Within B3LYP-D4/C-PCM, the intermediate formed during Al–As scission of the AlAs model cluster Al(OH)2(H2O)-AsH2 by aqueous HCl (3 further explicit waters, etchant at 1 mol/L, its parts already together, direct path with no adduct; at this point: with the bond whole and no new group other than water on the metal) is found to have a distance between the central Al and the leaving As of 2.848 Å.